DFT results

[r2SCAN shifted to the HSE06 gap] Ca4 N4 Ru1 (P1̄): calculated onset above band gap = 0.30 eV, onset of direct absorption at 10 per μm = 1.24 eV, direct absorption at 589 nm = 39 per μm, efficiency of an ideal solar cell 0.5 μm thick by direct absorption = 22.0 %
[r2SCAN+rVV10 shifted to the HSE06 gap] C18H17FO4 (P-1): calculated onset above band gap = 0.02 eV, onset of direct absorption at 10 per μm = 2.60 eV, direct absorption at 589 nm = 0.00 per μm, efficiency of an ideal solar cell 0.5 μm thick by direct absorption = 10.4 %
[r2SCAN shifted to the HSE06 gap] Au1 Cu1 Se4 (P2₁/m): calculated onset above band gap = 0.76 eV, onset of direct absorption at 10 per μm = 1.55 eV, direct absorption at 589 nm = 52 per μm, efficiency of an ideal solar cell 0.5 μm thick by direct absorption = 7.6 %
[r2SCAN+rVV10 shifted to the HSE06 gap] Pa1 Pm2 Rb2 Se6 (C2/m) (remark: 4f levels left out): calculated onset above band gap = 0.05 eV, onset of direct absorption at 10 per μm = 4.27 eV, direct absorption at 589 nm = 1.1 per μm, efficiency of an ideal solar cell 0.5 μm thick by direct absorption = 15.4 %
[r2SCAN shifted to the HSE06 gap] Ca3C3Br2 (Cmcm): calculated onset above band gap = 0.17 eV, onset of direct absorption at 10 per μm = 2.81 eV, direct absorption at 589 nm = 0.27 per μm, efficiency of an ideal solar cell 0.5 μm thick by direct absorption = 18.0 %
[r2SCAN shifted to the HSE06 gap] Ge1 Ir2 Na2 S6 (C2/m): calculated onset above band gap = 0.07 eV, onset of direct absorption at 10 per μm = 2.83 eV, direct absorption at 589 nm = 0.00 per μm, efficiency of an ideal solar cell 0.5 μm thick by direct absorption = 9.6 %
[r2SCAN shifted to the HSE06 gap] wurtzite-stannite Cu2HgGeS4 (Pmn21): calculated onset above band gap = 0.04 eV, onset of direct absorption at 10 per μm = 2.43 eV, direct absorption at 589 nm = 6.7 per μm, efficiency of an ideal solar cell 0.5 μm thick by direct absorption = 31.7 %
[r2SCAN shifted to the HSE06 gap] Ge1 Li2 Se4 U1 (P2/m): calculated onset above band gap = 0.28 eV, onset of direct absorption at 10 per μm = 2.23 eV, direct absorption at 589 nm = 3.9 per μm, efficiency of an ideal solar cell 0.5 μm thick by direct absorption = 21.5 %
[r2SCAN+rVV10 shifted to the HSE06 gap] Mn1 S2 (P6₃mc): calculated onset above band gap = 0.41 eV, onset of direct absorption at 10 per μm = 1.44 eV, direct absorption at 589 nm = 29 per μm, efficiency of an ideal solar cell 0.5 μm thick by direct absorption = 17.7 %
[r2SCAN shifted to the HSE06 gap with spin–orbit coupling] Bi1 Ca4 O1 P1 (I4mm): calculated onset above band gap = 0.17 eV, onset of direct absorption at 10 per μm = 2.55 eV, direct absorption at 589 nm = 5.0 per μm, efficiency of an ideal solar cell 0.5 μm thick by direct absorption = 26.3 %
[r2SCAN+rVV10 shifted to the HSE06 gap] Cl8 H2 K1 Re1 (P1̄): calculated onset above band gap = 0.01 eV, onset of direct absorption at 10 per μm = 1.27 eV, direct absorption at 589 nm = 0.34 per μm, efficiency of an ideal solar cell 0.5 μm thick by direct absorption = 19.7 %
[r2SCAN+rVV10 shifted to the HSE06 gap] C₁₀H₁₁Cl₄CuN₃ (P1̄): calculated onset above band gap = 0.01 eV, onset of direct absorption at 10 per μm = 3.67 eV, direct absorption at 589 nm = 0.00 per μm, efficiency of an ideal solar cell 0.5 μm thick by direct absorption = 5.1 %
[r2SCAN shifted to the HSE06 gap] Ag3 F2 O1 (C2/m): calculated onset above band gap = 0.18 eV, onset of direct absorption at 10 per μm = 1.51 eV, efficiency of an ideal solar cell 0.5 μm thick by direct absorption = 27.5 %
[r2SCAN shifted to the HSE06 gap] Cd1 Mg1 P4 Si2 (I4̄): calculated onset above band gap = 0.55 eV, onset of direct absorption at 10 per μm = 3.23 eV, direct absorption at 589 nm = 0.00 per μm, efficiency of an ideal solar cell 0.5 μm thick by direct absorption = 8.3 %
[r2SCAN shifted to the HSE06 gap] CsMg2Zn2P3 (P-4m2): calculated onset above band gap = 0.55 eV, onset of direct absorption at 10 per μm = 3.17 eV, direct absorption at 589 nm = 0.26 per μm, efficiency of an ideal solar cell 0.5 μm thick by direct absorption = 12.4 %
[r2SCAN+rVV10 shifted to the HSE06 gap] As2 Cd1 (Pna2₁): calculated onset above band gap = 0.10 eV, onset of direct absorption at 10 per μm = 2.04 eV, direct absorption at 589 nm = 12 per μm, efficiency of an ideal solar cell 0.5 μm thick by direct absorption = 26.4 %